r2SCAN gives ilmenite-type lithium tantalate (space group #148) (remark: without LO-TO splitting) an ω_max(Γ) of 793 1/cm.

MACE-MPA-0 (machine-learned potential) predicts that CoNiCu2 (space group #65) (remark: without LO-TO splitting) has an ω_max(Γ) of 262 1/cm.